| formula | space group | system | functional | result |
|---|---|---|---|---|
| α-Al2O3 | R-3c | Ca on Al's site next to Ge on Al's site, charge +1, spin 1/2, about C1 symmetry, nucleus: Al with 6 O at 1.80 to 2.18 Å, 2.18 Å from the atom with the most spin | HSE06 | ²⁷Al quadrupolar coupling constant -6.83 MHz; electric field gradient asymmetry parameter 0.82; Voronoi spin population of the atom -0.007 electrons; l = 0 projected spin population in the atom's PAW sphere -0.003 electrons; atomic p spin population ρ_p (PAW sphere) -0.004 electrons; d-projected spin magnetization within the atom's PAW sphere -0.001 electrons |
| wurtzite aluminium nitride | - | Si–O defect pair (Si_Al–O_N), charge -1, spin 1/2, about Cs symmetry, nucleus: Al with 4 N at 1.88 to 1.90 Å, 3.26 Å from the atom with the most spin, mean of 2 alike | r²SCAN on HSE06 geometries | ²⁷Al quadrupolar coupling constant 2.15 MHz; Voronoi spin population of the atom 0.011 electrons |